{"compound": "BaPt₂AuGe", "space_group": "P4mm, no. 99", "method": "DFT-r2SCAN", "computed Eg [eV]": 0.00}